First-principles data

Task: estimate the r2SCAN meta-GGA result for an In atom (with a share of the trapped electrons; neighbours O at 2.15, 2.21, 2.30 and 2.33 Å; nearest metal Zn at 2.58 Å; 1.74 Å from the defect) at an O vacancy (charge 0; the missing O was bonded to 2 In and 2 Zn; nearest metals In at 1.7 Å, Zn at 1.8 Å, In at 2.4 Å, Ga at 3.0 Å and Zn at 3.5 Å) in amorphous InGaZnO4 (remark: a learned potential made the glass; includes a lasting rearrangement of the glass).
Answer: gain of s electrons in the atom's sphere (relative to the same atom without the defect) 0.16